We ran PBE+U on orthorhombic FeNiBi₂O₈ (space group Imm2) and found that its formation energy per atom is -1.3 eV per atom.